{"compound": "Cu at the Σ11 (332)[1-10] symmetric tilt grain boundary in bcc Mo", "system": "substituting for Mo, 1.07 solute atoms per nm²", "method": "PBEsol + Landauer transport", "remark": "the same calculation in r2SCAN missed its lab check on pure metals' clean boundaries; may not be converged", "change in specific resistance relative to the clean grain boundary [fΩ m²]": -0.085, "RA product [fΩ m²]": 0.801, "average probability of electron reflection [%]": 50.0, "Landauer conductance per unit area [×10¹⁵ S/m²]": 0.6240}
{"compound": "Ag at the Σ27 (115)[1-10] symmetric tilt grain boundary in fcc Cu", "system": "replacing Cu, 3.01 solute atoms per nm²", "method": "r2SCAN + Landauer transport", "remark": "this method missed its lab check on pure metals' clean boundaries; may depend on the cell's size; may not be converged", "change in specific resistance relative to the clean grain boundary [fΩ m²]": 0.015, "RA product [fΩ m²]": 0.137, "average probability of electron reflection [%]": 13.4, "Landauer conductance per unit area [×10¹⁵ S/m²]": 0.9784}